First-principles data

[r²SCAN] underdense amorphous InGaZnO4 of density 5.24 g/cm³, O atom (bonded to 1 In, 1 Ga and 1 Zn; 2.41 Å from the defect) at an O vacancy holding one H (charge -1; as H on metal; the missing O was bonded to 1 In and 2 Zn; nearest metals In at 1.7 Å, Zn at 1.8 Å, Zn at 1.9 Å, Zn at 2.5 Å and Zn at 3.2 Å) (remark: such values missed their lab check; a learned potential made the glass; metals trap two of the electrons, and in HSE06 such forms are almost never as stable as charge +1): ¹⁷O NMR quadrupolar coupling parameter C_Q = 4.92 MHz, electric field gradient asymmetry parameter = 0.24